1. CO2 (space group P4_2/mnm, no. 136), P = 6 GPa: TPSSh (remark: doubtful: the step to a band edge, which was taken from another method's bands, may not hold here) theoretical band gap 7.94 eV
2. NaCuAl2O4 (space group R-3m, no. 166), 1:1 superlattice: GAM theoretical band gap 1.40 eV
3. La2O2Te (space group P-3m1, no. 164): PBEsol theoretical band gap 1.11 eV
4. Ca5Ag (space group P4/mmm): BLYP theoretical band gap 0.00 eV
5. K2PdO3 (space group C2/m): B1WC theoretical band gap 2.02 eV
6. Cd3ZnSe3Te (space group Cm, no. 8), P = 1.5 GPa: HSE06 theoretical band gap 1.40 eV
7. Pd2Tl3 (space group P-3m1, no. 164): rVV10 theoretical band gap 0.00 eV
8. RhGeO4 (space group Cmmm, no. 65), uniaxial strain ∥ [010]: +1%: HSE06 theoretical band gap 0.00 eV
9. CaAgSbO4 (space group I-4, no. 82): B1WC theoretical band gap 2.49 eV
10. AcSCl (space group F-43m, no. 216): RS-DDH theoretical band gap 5.33 eV
11. CsAlS2 (space group C2/c, no. 15), uniaxial strain ∥ [010]: +0.8%: PBEsol+D3 theoretical band gap 3.32 eV
12. NaInSnO4 (space group I-4, no. 82), at the lattice parameters of NaInGeO4: SCAN theoretical band gap 2.38 eV